Task: estimate the r²SCAN result for the (101) surface of TiO(SO4) [Pnma] (ending in O over 2 O and S, from the bulk band edges).
Answer: valence band maximum below the vacuum level 9.0 eV

Q: What does r²SCAN give for the (100) surface of KNaGdNbO5 [P4/nmm] (ending in 2 O over KNaGdNbO, from the bulk band edges)?
A: The valence band maximum below the vacuum level is 3.9 eV.

Q: What does HSE06 give for a (001) slab of Sb8Se3S9 [P-1] (top layer Se, then S, 2 Sb, 2 S and Se, from the bulk band edges)?
A: The valence band maximum below the vacuum level is 5.7 eV.

Task: estimate the HSE06 result for a (110) slab of C2H7N4NaO2 [Pnma] (top layer H (out of H4N4), then H (out of NaCHO2), C (out of CHN2), a half layer of H, HN2 (out of CHN2), NaCO2 (out of NaCHO2), H, H3N4 (out of H4N4) and H, from the bulk band edges).
Answer: valence band maximum below the vacuum level 7.2 eV

Q: What does r²SCAN give for a (110) slab of thiospinel FeRh2S4 (top layer FeRhS2, then S, from the bulk band edges)?
A: The valence band maximum below the vacuum level is 5.5 eV.

Task: estimate the r²SCAN result for the (010) surface of Na2CrO4·4H2O [P21/c] (ending in OH over H, from the bulk band edges).
Answer: valence band maximum below the vacuum level 7.3 eV

Q: What does HSE06 give for a (110) slab of Li2SrGeS4 [I-42m] (top layer a half layer of Li, then S, from the bulk band edges)?
A: The valence band maximum below the vacuum level is 5.9 eV.

Q: What does r²SCAN give for the (01-120) surface of ZnGa4As4S [R3m] (ending in ZnGa4As4S over ZnGa4As4S, from the bulk band edges)?
A: The valence band maximum below the vacuum level is 5.2 eV.